Computed values

- RhCu (Pm3̄m, cubic): TPSS formation energy 0.16 eV/atom
- TiSi₄C₅ (P3m1, trigonal): PET-OMat-S (machine-learned potential) formation energy -0.18 eV/atom
- La2MgCd (P4/mmm): hybrid DFT (HSE06) formation energy -0.27 eV/atom
- Hf₂SnSe₆ (P3̄m1, trigonal): r2SCAN+D3(BJ) formation energy -1.18 eV/atom
- Ag₄CuGaAs (P4/mmm, tetragonal): DFT (LDA) (remark: doubtful: it includes the strain energy of another functional's geometry) formation energy 0.14 eV/atom
- SrTiIrGa (F-43m): DFT (PBEsol) formation energy -0.14 eV/atom
- K2AuF (R-3m): DFT (r2SCAN) formation energy -1.52 eV/atom
- CuRh₂Al₄ (Cmmm, orthorhombic): DFT (r2SCAN) formation energy -0.75 eV/atom
- WMo₅C₆ (P6̄m2, hexagonal): hybrid DFT (HSE06) formation energy -0.19 eV/atom
- Y₂Cu₂TeS₃ (Cm, monoclinic): DFT (PBEsol) formation energy -1.24 eV/atom
- Be₂Hg₄TeSe₅ (Cm, monoclinic): hybrid DFT (HSE06) formation energy -0.46 eV/atom
- Ti₆Al₂As (P6̄2m, hexagonal): OFR2 formation energy -0.49 eV/atom
- ZnGa6SiN8 (P-42m): DFT (r2SCAN) formation energy -0.67 eV/atom
- AgAl (P2₁3, cubic): hybrid DFT (HSE06) formation energy -0.01 eV/atom
- CoRh₂In (Fm3̄m, cubic): MS-PBEl (remark: doubtful: it includes the strain energy of another functional's geometry) formation energy -0.17 eV/atom
- KMgP (P4/nmm, tetragonal): AM05 formation energy -0.66 eV/atom
- KRbLaYS4 (P2/m): DFT (PBEsol) formation energy -1.91 eV/atom
- Rb₂PbZn₂S₄ (C2/m, monoclinic): DFT (PBEsol) formation energy -0.90 eV/atom
- W6RhNi (Pm-3): MS-B86bl formation energy 0.11 eV/atom
- KRhO₂ (P3̄m1, trigonal): r2SCAN+D3(BJ)-ATM formation energy -1.24 eV/atom
- Zr₂NbIn (P4/mmm, tetragonal): DFT (r2SCAN) formation energy -0.23 eV/atom
- SrZn₂ (P6/mmm, hexagonal): DFT (r2SCAN) formation energy -0.25 eV/atom
- In₂Bi₂S₅ (P3̄m1, trigonal): SCAN+rVV10 formation energy -0.44 eV/atom
- In₃Al₂P₅ (I4̄m2, tetragonal): PET-OMat-S (machine-learned potential) formation energy -0.37 eV/atom
- Zr2Cu2GeSiSb2 (P-4m2): DFT (PBEsol) formation energy -0.47 eV/atom
- Heusler MnRh₂Si: optB86b-vdW (remark: doubtful: it includes the strain energy of another functional's geometry) formation energy -0.53 eV/atom
- Mn₃PtC (P4̄m2, tetragonal): DFT (r2SCAN) formation energy -0.37 eV/atom
- Sr₃CaO₄ (Pm3̄m, cubic): DFT (PBEsol) formation energy -2.83 eV/atom
- Zn₃Pb₃Se₅Te (P3m1, trigonal): r2SCAN+SOC formation energy -0.52 eV/atom
- Rh2CuSi (Fm-3m): r2SCAN+SOC formation energy -0.57 eV/atom
- In₃AlN₃P (P3m1, trigonal): DFT (PBEsol) formation energy -0.16 eV/atom
- NaRhGa (P4/nmm, tetragonal): DFT (r2SCAN) formation energy -0.39 eV/atom